When Ni6Mn5Fe [C2/m] is calculated with hybrid DFT (HSE06) (remark: doubtful: it relaxed to a cell whose proportions differ from the given one's by over 8%), the theoretical energy gap is 0.00 eV.
When Li2RbCsSSe [Amm2] is calculated with DFT (r2SCAN), the theoretical energy gap is 2.35 eV.
We ran DFT (PBEsol) on Rb2SnBr2I2 [I4/mmm] and found that its minimum optical phonon frequency ω_min at the Γ point (imaginary modes negative) is 16.93 cm-1.
When Sn2Ca3O7 [I4/mmm] is calculated with OFR2, the cell volume per atom is 13.3 Å³/atom.